Q: What does r2SCAN give for Ca$_6$Cu$_2$Ag (Immm, no. 71)?
A: The nearest neighbours (Cu–Cu) is 2.42 Å, the nearest neighbours (Ca–Cu) is 2.98 Å and the nearest neighbours (Ca–Ag) is 3.18 Å.

Q: What does r2SCAN give for Li$_4$Ra$_3$P$_4$ (Immm, no. 71)?
A: The nearest neighbours (P–P) is 2.26 Å, the nearest neighbours (Li–P) is 2.74 Å, the nearest neighbours (Li–Ra) is 3.29 Å and the nearest neighbours (Ra–P) is 3.33 Å.

Task: estimate the r2SCAN+rVV10 result for Ba$_5$Sn$_2$P$_6$ (Pbam, no. 55).
Answer: nearest neighbours (Sn–P) 2.51 Å and nearest neighbours (Ba–P) 3.16 Å

Task: estimate the r2SCAN+rVV10 result for CaGaSb (Pnma, no. 62).
Answer: nearest neighbours (Ga–Sb) 2.75 Å and nearest neighbours (Ca–Ga) 3.10 Å